First-principles data

We ran RPBE//r2SCAN+rVV10 on the reaction Al* + 3 F* + CO(g) → Al vacancy + AlF3(CO)(g) at a top Al atom (originally bonded to 5 F) on amorphous AlF3 (1.39 nm² cell) (remark: not checked against measurements; one site of one small amorphous model) and found that its overall reaction energy per atom removed is 1.92 eV.